Computed values

1. TiCu2Ga in Fm-3m, (110) surface, 8.4 Å film: HSE work function φ 4.67 eV
2. BaAg2GaGe in #129, (100) face, 9.1 Å thick film: PBEsol+D3(BJ) work function φ 3.58 eV
3. Ti2Fe in I4/mmm, (001) surface, 9.4 Å film: r²SCAN (remark: doubtful) work function φ 3.73 eV
4. Y3CuZn2 in #123, (101) face, 6.6 Å thick film: HSE work function φ 3.68 eV
5. Ti4IrAu in #123, (110) face, 4.3 Å thick film: GGA-PBEsol work function φ 4.17 eV
6. Sc4AsTe3 in #139, (100) face, 8.5 Å thick film: HSE work function φ 3.09 eV
7. VPt3Zn2, (110) thin film, ~8 Å thick ({110} of the parent tetragonal lattice), outermost Pt replaced by Pd: r²SCAN work function φ 4.55 eV
8. PtAu4 in #87, (101) face, 6.9 Å thick film: AM05 work function φ 5.01 eV